DFT results

SbGa2NAs2 (No. 44) / PET-MAD-S 1.6 (machine-learned potential) (remark: doubtful: it relaxed to a cell whose proportions differ from the given one's by over 8%) / volume 20.7 A^3/atom
Hg4Se3Te (R3m), +2.4% biaxial strain in the (11-20) plane, other dimensions held / r2SCAN meta-GGA / lowest Γ-point phonon frequency excluding acoustic modes (imaginary reported as negative) 18.47 cm^-1
TeS2 (No. 164), biaxially strained by +3% in the (0001) plane / PET-OMat-S+D3(BJ) (machine-learned potential) / ΔE vs. the undeformed cell 13.23 meV/atom / average in-plane normal stress (+ tensile, − compressive) 2.743 GPa
Ta2PtPd (No. 65) / PET-MAD-S 1.6 (machine-learned potential) / volume 16.1 A^3/atom
In2CO (No. 115) / PET-OMat-S (machine-learned potential) / modulus of rigidity (Hill average) 47.72 GPa / VRH-averaged elastic modulus E 122.7 GPa / elastic stiffness coefficient c11 198.5 GPa / elastic stiffness coefficient c12 49.93 GPa / elastic stiffness coefficient c13 76.91 GPa / elastic stiffness coefficient c33 96.73 GPa
InGaNAs (No. 156) / DFT (PBEsol) / E_f -0.01 eV atom⁻¹
Sr2P2O7 (No. 12), +1.12% [001]/[010] shear strain / DFT (PBEsol) / total (electronic + ionic) dielectric constant 8.2 [lab value: unstrained Sr2P2O7 (α, Pnma): static permittivity 7.1 (ceramic, microwave frequency)]
Cd2SiO4 (I-42d), on the lattice of Zn2SiO4 / MACE-MPA-0 (machine-learned potential) (remark: without LO-TO splitting) / top zone-centre optical mode 972 cm^-1
Hf4ZrTiN4 (No. 10) / SevenNet-0 (machine-learned potential) / bulk modulus K 197 GPa
LaYPd2Ga2 (No. 164) / MACE-MPA-0 (machine-learned potential) / elastic stiffness coefficient c44 21.83 GPa / Voigt-Reuss-Hill Poisson ratio ν_VRH 0.353 / longitudinal acoustic velocity (polycrystalline average) 3.713 km/s / shear sound speed (polycrystalline) 1.768 km/s / elastic Debye temperature θ_D 212.6 K
Hg3Se2Te (No. 5) / PET-OMat-S+D3(BJ) (machine-learned potential) / E_f -0.14 eV atom⁻¹
CaWS4 (No. 88) / MACE-MPA-0 (machine-learned potential) / E_f -0.90 eV atom⁻¹